Computed values

Task: estimate the PBEsol result for Y diffusion in bulk hcp Ru (remark: the same calculation in r2SCAN missed its lab check).
Answer: activation energy for migration of the Y–vacancy pair on Ru sites 2.44 eV